DFT results

crystal; system; functional; remark; E_seg relative to the most stable site in bulk Rh (negative if bound) [eV]
asymmetric coincidence boundary in fcc Rh (Σ27, 35.4°, (1 4̄ 1)∥(1̄1 4̄ 5)) with an C interstitial; MLFF-screened site, rank 92 out of 129 counting from the most stable, areal solute concentration 1.09 atoms/nm²; PBEsol; not checked against measurements; 0.27